DFT results

Crystal  Case  Method  Remark  F-Hf ICOHP (avg.), added F attached to 1 Hf [eV]  Mean BO(F–Hf) by ICOBI, added F bonded to 1 Hf
HfO2 (amorphous, initially bare) after HF adsorption to a surface coverage of 15.1 per square nanometer  surface area of 1.20 nm² per cell  r2SCAN+rVV10  a rebuilt layer, which a real surface needn't reach; from a provisional projection; one patch of a glass that a learned potential made  -5.73  0.63